DFT results

Crystal  System  Theory  Result
gas-phase reaction WF6 + Si(NH2)(OSiH3)3 → W(NH2)F5 + SiF(OSiH3)3  second reactant: a molecular model of an amino group on oxide; surface modeled: silicon oxynitride  ωB97X-D3(BJ)  d(W–N) of the new bond in the first product 1.93 Å; BO_Mayer(W–N) of the new bond in product 1 1.35; q_W (Hirshfeld, product 1) 0.92 e; newly formed Si–F bond distance in product 2 1.58 Å; MBO of the newly formed Si–F bond in product 2 1.22; net charge on the second product's reaction-site silicon from Hirshfeld population analysis 0.63 e
intermediate in the aqueous cleavage of the W-N bond of WO2(OH)-NHWO2OH (a cluster model of the oxidised surface of a nitride of W) by F⁻  3 further explicit waters, etchant at 1 mol/L, a path on which the metal first binds the new group; at this point: with the bond whole and a new group other than water on the metal  B3LYP-D4/C-PCM  W–N distance to the leaving group 2.150 Å; interatomic distance between W and F in the new bond 2.022 Å; ∠(new ligand–central atom–leaving group) 80 °
gas-phase ligand exchange W((CH3)3CN)2(N(CH3)2)2 + Si2H6 → WH((CH3)3CN)2(N(CH3)2) + CH3N(CH3)SiH2SiH3  -  ωB97X-D3(BJ)  distance between the W and N atoms of the reacting bond in the first reactant 1.97 Å; first-reactant Mayer bond order for the W–N bond that undergoes reaction 1.06; net charge on the W atom in reactant 1 by Hirshfeld partitioning 0.65 e; Si–H bond length (reacting bond, second reactant) 1.49 Å; Mayer bond order (MBO) of the reactive Si–H bond in the second reactant 0.95; partial atomic charge (Hirshfeld) on the reacting silicon of the second reactant 0.2 e